DFT results

r2SCAN+U run on Fe2TiO5 (Cmcm) finished: ΔE_f = -2.27 eV per atom [lab value: formation enthalpy -1753.5 kJ/mol, or -2.2717 eV/atom (pseudobrookite, 298 K)]
r2SCAN+rVV10 run on Sc2OsSi (Fm-3m, #225) finished: ΔE_f = -0.53 eV per atom